rSCAN run on Sr4ZrPb3O12 (space group P-1) (remark: doubtful: it includes the strain energy of another functional's geometry) finished: ΔE_mix vs. Pnma SrZrO3 and Pnma SrPbO3 = 1.534 meV atom⁻¹
mBEEF run on Sr2ZrPbO6 (space group P21/c) (remark: doubtful: it includes the strain energy of another functional's geometry) finished: ΔE_mix vs. Pnma SrZrO3 and Pnma SrPbO3 = 1.977 meV atom⁻¹